First-principles data

In-Ga-Zn oxide (amorphous, 2:1:3 metal atomic ratio), Zn atom (neighbours O at 1.87, 1.89 and 1.90 Å; nearest metal Zn at 3.00 Å; 2.59 Å from the defect) at an O vacancy (charge +2; the missing O was bonded to 2 In, 1 Ga and 1 Zn; nearest metals In at 2.4 Å, In at 2.5 Å, Zn at 2.6 Å, Ga at 2.8 Å and Zn at 2.9 Å)
functional: HSE06 on r²SCAN geometries
remark: such values missed their lab check; a learned potential made the glass
electric quadrupole interaction constant C_Q(⁶⁷Zn): 56.2 MHz
asymmetry parameter η of the electric field gradient tensor: 0.27

InGaZnO4 quenched into the amorphous state at 3 K ps⁻¹, Zn atom (bonded to 4 O; 3.70 Å from the defect) at an O vacancy (charge +2; the missing O was bonded to 1 In, 1 Ga and 2 Zn; nearest metals Zn at 2.2 Å, In at 2.5 Å, Ga at 2.7 Å, Zn at 3.0 Å and In at 3.5 Å)
functional: DFT-r2SCAN
remark: such values missed their lab check; a learned potential made the glass; includes a lasting rearrangement of the glass
electric quadrupole interaction constant C_Q(⁶⁷Zn): 27.4 MHz
asymmetry parameter η of the electric field gradient tensor: 0.66

In-Ga-Zn oxide (amorphous, 1:3:2 metal atomic ratio), Zn atom (bonded to 3 O; to 4 O without the defect; 3.48 Å from the defect) at interstitial H (charge -1; as a hydroxyl; nearest metals Ga at 2.4 Å, Ga at 2.5 Å, Ga at 2.5 Å, Ga at 2.7 Å and In at 3.3 Å)
functional: LAK on r²SCAN geometries
remark: such values missed their lab check; a learned potential made the glass; it may ionize in a larger cell; metals trap two of the electrons, and in HSE06 such forms are almost never as stable as charge +1
electric quadrupole interaction constant C_Q(⁶⁷Zn): 43.8 MHz

amorphous In-Ga-Zn oxide (In:Ga:Zn = 2:1:1), Zn atom (bonded to 4 O at 1.91 to 2.03 Å), defect-free, quenched sample 2
functional: r²SCAN with semicore states
remark: such values missed their lab check; a learned potential made the glass
electric quadrupole interaction constant C_Q(⁶⁷Zn): 25.1 MHz

In-Ga-Zn oxide (amorphous, 4:2:3 metal atomic ratio), Zn atom (bonded to 5 O; to 4 O without the defect; 2.36 Å from the defect) at interstitial H (charge -1; as a hydroxyl; nearest metals Zn at 2.4 Å, Zn at 2.4 Å, Ga at 2.5 Å, Zn at 2.6 Å and Ga at 2.8 Å)
functional: DFT-r2SCAN
remark: such values missed their lab check; a learned potential made the glass; it may ionize in a larger cell; metals trap two of the electrons, and in HSE06 such forms are almost never as stable as charge +1; the sign means little, as η is near 1
electric quadrupole interaction constant C_Q(⁶⁷Zn): 32.0 MHz
asymmetry parameter η of the electric field gradient tensor: 0.91

indium zinc oxide (amorphous, 1 In per 5 Zn), Zn atom (bonded to 4 O; 2.92 Å from the defect) at interstitial H (charge -1; as a hydroxyl; nearest metals Zn at 2.4 Å, Zn at 2.4 Å, Zn at 2.6 Å, Zn at 2.8 Å and Zn at 2.9 Å)
functional: DFT-r2SCAN
remark: such values missed their lab check; a learned potential made the glass; it may ionize in a larger cell; metals trap two of the electrons, and in HSE06 such forms are almost never as stable as charge +1; includes a lasting rearrangement of the glass
electric quadrupole interaction constant C_Q(⁶⁷Zn): -28.4 MHz
asymmetry parameter η of the electric field gradient tensor: 0.89

amorphous In-Ga-Zn oxide (In:Ga:Zn = 5:1:6), Zn atom (bonded to 4 O at 1.94 to 2.02 Å) (the lower in coupling of 2 such), defect-free, quenched sample 2
functional: r²SCAN with semicore states
remark: such values missed their lab check; a learned potential made the glass
electric quadrupole interaction constant C_Q(⁶⁷Zn): -19.2 MHz

In-Ga-Zn oxide (amorphous, 1:1:2 metal atomic ratio), Zn atom (bonded to 4 O; 3.19 Å from the defect) at an O vacancy holding two H (charge 0; as two H on metals; the missing O was bonded to 2 In and 2 Zn; nearest metals Zn at 1.8 Å, In at 2.2 Å, In at 2.4 Å, Zn at 3.0 Å and Ga at 3.4 Å)
functional: LAK on r²SCAN geometries
remark: such values missed their lab check; a learned potential made the glass
electric quadrupole interaction constant C_Q(⁶⁷Zn): -16.2 MHz

In-Ga-Zn oxide (amorphous, 1:3:6 metal atomic ratio), Zn atom (bonded to 4 O; 3.91 Å from the defect) at an O vacancy holding two H (charge +2; as one H on metal and a hydroxyl; the missing O was bonded to 1 In, 1 Ga and 2 Zn; nearest metals Ga at 1.9 Å, Zn at 2.0 Å, Zn at 2.2 Å, In at 3.1 Å and Ga at 3.5 Å)
functional: LAK on r²SCAN geometries
remark: such values missed their lab check; a learned potential made the glass
electric quadrupole interaction constant C_Q(⁶⁷Zn): 18.8 MHz

amorphous In-Ga-Zn oxide (In:Ga:Zn = 1:1:4), Zn atom (bonded to 4 O; 3.78 Å from the defect) at an O vacancy holding one H (charge +1; as H on metal; the missing O was bonded to 1 Ga and 3 Zn; nearest metals Ga at 1.7 Å, Zn at 1.9 Å, Zn at 2.5 Å, Zn at 2.6 Å and Zn at 3.2 Å)
functional: LAK on r²SCAN geometries
remark: such values missed their lab check; a learned potential made the glass; includes a lasting rearrangement of the glass
electric quadrupole interaction constant C_Q(⁶⁷Zn): 11.9 MHz

indium zinc oxide (amorphous, 1 In per 2 Zn), Zn atom (bonded to 4 O; 3.84 Å from the defect) at an O vacancy holding one H (charge +1; as H on metal; the missing O was bonded to 1 In and 2 Zn; nearest metals Zn at 1.9 Å, In at 2.0 Å, Zn at 2.0 Å, In at 3.2 Å and Zn at 3.3 Å)
functional: LAK on r²SCAN geometries
remark: such values missed their lab check; a learned potential made the glass
electric quadrupole interaction constant C_Q(⁶⁷Zn): 21.0 MHz

In-Ga-Zn oxide (amorphous, 3:1:1 metal atomic ratio), Zn atom (bonded to 4 O; 3.29 Å from the defect) at an O vacancy (charge 0; the missing O was bonded to 1 In and 3 Zn; nearest metals In at 1.2 Å, Zn at 2.0 Å, Zn at 2.4 Å, Zn at 2.8 Å and Zn at 3.3 Å)
functional: HSE06 on r²SCAN geometries
remark: such values missed their lab check; a learned potential made the glass
electric quadrupole interaction constant C_Q(⁶⁷Zn): -18.5 MHz